CrNiP (chromium nickel phosphide) (Pnma, no. 62), (001) facet, 10.0 Å thick layer by DFT-r2SCAN (remark: not the ground state) => density of states N(E) averaged over approximately EF ± 0.2 eV 0.362 states/eV per atom, spin polarisation of the electronic states near the Fermi level 49.56 %, largest local spin magnetic moment μ_spin 3.511 μ_B
Sb₅Se₈ (F-43m, no. 216) by optB86b-vdW => density of states N(E) averaged over approximately EF ± 0.4 eV 0.225 states/eV per atom
Ti₁₃Si₃ (titanium silicide) (Pmm2, no. 25) by DFT-r2SCAN => unit cell dimension a 4.530 Å, lattice constant b 5.803 Å, c-axis lattice parameter 9.682 Å
Ba-Zn-Al compound BaZn₂Al₅ (Immm, no. 71) by PET-MAD-S 1.6 (machine-learned potential) (remark: without LO-TO splitting) => maximum zone-center phonon frequency (no LO-TO splitting) 365 1/cm